{"formula": "bare Cu(111) surface relative to amorphous SiO₂ with 4.1 OH nm⁻²", "case": "initial uptake of tetrakis(dimethylamido)molybdenum with no inhibitor, precursor partial pressure 10 Pa", "xc": "transition-state theory on optB88-vdW//r2SCAN+rVV10 (no better than guessing on published processes)", "remark": "r2SCAN+rVV10 missed its lab check on sticking probabilities; first steps on ideal surfaces, not a film's selectivity; one patch of a glass that a learned potential made; the slab has a lower form; this approach missed its lab check on selectivity; uptake on Cu(111) may be too high; uptake on SiO2 may be too high", "log10[uptake rate on Cu(111) / uptake rate on SiO₂] at 150 °C": -0.1, "log10[uptake rate on Cu(111) / uptake rate on SiO₂] at 250 °C": -1.2, "log10[uptake rate on Cu(111) / uptake rate on SiO₂] at 350 °C": -2.3}